First-principles data

GaN(101̄0) (clean surface), surface N atom (bonded to 3 Ga, and to Si of the adsorbate; level with the adsorbate-free surface's top heavy atom) beside reacted SiH4 (split into SiH3 (on N) and H (on Ga)), coverage 1.01 per nm² by r²SCAN+rVV10 (remark: other products may be lower) -> d_min(N–Ga) 1.97 Å, distance from N to its farthest bonded Ga neighbor 2.03 Å, distance from surface N to the bonded Si atom of the adsorbate 1.73 Å